r²SCAN+rVV10 run on SiH3 adsorbed on bare α-Al2O3(0001), coverage 0.73 per nm², intact (remark: at best metastable, as a reacted form is lower in r2SCAN+rVV10) finished: adsorbate net charge from Bader analysis = 0.84 e, ΔE_vac on adsorption = 0.54 eV, adsorbate spin magnetic moment from Hirshfeld partitioning (absolute value) = 0.04 μ_B
r²SCAN+rVV10 run on C2H4 on Si(100)-(2×1) bearing a NH2–H pair on every dimer in the same-side (non-alternating) arrangement along the row, 0.85 intact molecules per nm² (remark: at best metastable, as a reacted form is lower in r2SCAN+rVV10) finished: adsorbate net charge from Bader analysis = 0.00 e, ΔE_vac on adsorption = -0.07 eV
r²SCAN+rVV10 run on HfCp(NMe2)3 adsorbed on hydroxylated bixbyite Y2O3(111), with 3.1 bridging OH per nm², 0.52 intact molecules per nm² (remark: a bond of the surface opens) finished: adsorbate net charge from Bader analysis = -0.17 e, ΔE_vac on adsorption = 0.35 eV
rev-vdW-DF2 run on CH3CCHCCH adsorbed on the Al/Ir termination of IrAl(110) finished: q_ads (Bader) = -1.07 e, ΔΦ_ads at an area of 1.02 nm² per adsorbate = -0.88 eV, largest harmonic frequency of the adsorbed species = 3007 1/cm
rev-vdW-DF2 run on IrF6 adsorbed on the Ir(111) surface precovered with 11.6 × 10^14 Al atoms/cm², surface cell area 1.03 nm² (remark: the surface itself rearranges; an adsorbed state may be short-lived; it may split as it lands; the search may have missed a lower arrangement of the layer) finished: q_ads (Bader) = -2.70 e, Δφ on adsorption = 1.61 eV, largest harmonic frequency of the adsorbed species = 621 1/cm
rev-vdW-DF2 run on OOH(ads) on Ru(0001) (remark: a bond is so stretched that an adsorbate may be little more than its pieces; some starts fell apart, so it may be short-lived) finished: q_ads (Bader) = -0.75 e, ΔΦ_ads at an area of 1.02 nm² per adsorbate = 0.17 eV, largest harmonic frequency of the adsorbed species = 3612 1/cm
rev-vdW-DF2 run on CCN(ads) on Rh(211) finished: q_ads (Bader) = -0.81 e, ΔΦ_ads at an area of 1.07 nm² per adsorbate = 0.13 eV, largest harmonic frequency of the adsorbed species = 1592 1/cm
rev-vdW-DF2 run on CH3N(C)CH2CN(CH2)CH3(ads) on Ni(111) finished: q_ads (Bader) = -0.62 e, ΔΦ_ads at an area of 0.85 nm² per adsorbate = -1.75 eV, largest harmonic frequency of the adsorbed species = 3036 1/cm
r²SCAN+rVV10 run on SiMe3(NHSiMe3) adsorbed on hydroxylated monoclinic HfO2(-111), with 2.3 terminal OH and 2.3 bridging OH per nm², 0.76 intact molecules per nm² finished: adsorbate net charge from Bader analysis = 0.08 e, ΔE_vac on adsorption = -0.64 eV
rev-vdW-DF2 run on CH2CHC adsorbed on Al/Sc-terminated Al3Sc(111) finished: q_ads (Bader) = -2.13 e, ΔΦ_ads at an area of 1.16 nm² per adsorbate = -0.15 eV, largest harmonic frequency of the adsorbed species = 3010 1/cm
r²SCAN+rVV10 run on N2O adsorbed on bare NiSi(010), in the setting Pnma, whose b is the shortest axis, coverage 0.89 per nm², intact (remark: the thin slab distorts; the surface is metastable, as it has a lower form; at best metastable, as a reacted form is lower in r2SCAN+rVV10; a bond of the surface opens) finished: adsorbate net charge from Bader analysis = -2.36 e, ΔΦ = 0.27 eV
rev-vdW-DF2 run on SiClN(CH3)2/TiSi(210) adsorption system (Si-terminated surface, crystal axes chosen so that b < c < a) finished: q_ads (Bader) = -0.38 e, ΔΦ_ads at an area of 0.97 nm² per adsorbate = -0.21 eV, largest harmonic frequency of the adsorbed species = 3023 1/cm
rev-vdW-DF2 run on Mo(cyclo[CCHCHCHCHCH]) adsorbed on Si-terminated hexagonal MoSi2(10-11) finished: q_ads (Bader) = -0.34 e, ΔΦ_ads at an area of 1.07 nm² per adsorbate = -1.06 eV, largest harmonic frequency of the adsorbed species = 3110 1/cm
rev-vdW-DF2 run on adsorbed AlH(CH3)2 on NiAl(110) (mixed Al/Ni termination, Cl precoverage 7.5 nm⁻²), surface cell area 0.94 nm² (remark: the layer rearranges into a higher form than its reference, and a lower one may exist) finished: q_ads (Bader) = 0.30 e, Δφ on adsorption = -0.15 eV, largest harmonic frequency of the adsorbed species = 3016 1/cm
r²SCAN+rVV10 run on TiCl4-adsorbed hydroxylated wurtzite ZnO(0001) slab with 5.6 bridging OH/nm², 0.92 intact molecules per nm² (remark: the slab has an unscreened polarization field; a bond of the surface opens) finished: adsorbate net charge from Bader analysis = -0.46 e, ΔE_vac on adsorption = 1.97 eV
r²SCAN+rVV10 run on AlMe3 adsorbed on Si0.5Ge0.5(100)-(2×1), with one Cl on each dimer atom, coverage 0.82 per nm², intact (remark: one random arrangement of the alloy; at best metastable, as a reacted form is lower in r2SCAN+rVV10) finished: adsorbate net charge from Bader analysis = 0.02 e, ΔE_vac on adsorption = 0.24 eV
r²SCAN+rVV10 run on adsorbed NH3 on clean IrO2(110), 0.83 intact molecules per nm² (remark: the thin slab distorts) finished: adsorbate net charge from Bader analysis = 0.27 e, ΔΦ = -0.78 eV
rev-vdW-DF2 run on BC adsorbed on Al/Co-terminated CoAl(110) finished: q_ads (Bader) = -1.60 e, ΔΦ_ads at an area of 0.91 nm² per adsorbate = 0.13 eV, largest harmonic frequency of the adsorbed species = 1151 1/cm
r²SCAN+rVV10 run on adsorbed CF3COOH on clean RuO2(110), 0.85 intact molecules per nm² (remark: the slab's magnetism is unchecked; the slab's magnetism is probably much exaggerated; at best metastable, as a reacted form is lower in r2SCAN+rVV10) finished: adsorbate net charge from Bader analysis = 0.05 e, ΔΦ = -0.06 eV, adsorbate spin magnetic moment from Hirshfeld partitioning (absolute value) = 0.01 μ_B
rev-vdW-DF2 run on O2 adsorbed on an aluminum-terminated RuAl(100) slab precovered with 16.7 oxygen atoms per nm², surface cell area 1.07 nm² (remark: the surface itself rearranges; the layer rearranges into a lower form than its reference; it may split as it lands; the layer has a lower arrangement that the search missed) finished: q_ads (Bader) = -1.73 e, Δφ on adsorption = 0.18 eV, largest harmonic frequency of the adsorbed species = 733 1/cm
rev-vdW-DF2 run on Ti(CH3CH(CH3)O) adsorbed on Si/Ti-terminated C54-TiSi2(131) (axes a < b < c) finished: q_ads (Bader) = 0.52 e, ΔΦ_ads at an area of 1.11 nm² per adsorbate = -0.84 eV, largest harmonic frequency of the adsorbed species = 3015 1/cm
r²SCAN+rVV10 run on SiCl4 adsorbed on TiN(111), with a full layer of O in the places of the next N, coverage 1.08 per nm², intact (remark: an idealized termination) finished: adsorbate net charge from Bader analysis = 0.02 e, ΔΦ = -0.05 eV
rev-vdW-DF2 run on HCl adsorbed on the Mo(110) surface precovered with 8.9 × 10^14 Cl atoms/cm², surface cell area 1.12 nm² finished: q_ads (Bader) = -0.01 e, Δφ on adsorption = 0.26 eV, largest harmonic frequency of the adsorbed species = 2740 1/cm
r²SCAN+rVV10 run on SF4(ads) on β-Si3N4(0001), surface termination 6.0 NH2/nm² + 6.0 NH/nm², 0.67 intact molecules per nm² finished: adsorbate net charge from Bader analysis = -0.27 e, ΔE_vac on adsorption = 0.89 eV